Simulation summary

K2LiIrBr6 (P-3m1) | PET-OMat-S (machine-learned potential) | formation energy per atom: -1.26 eV per atom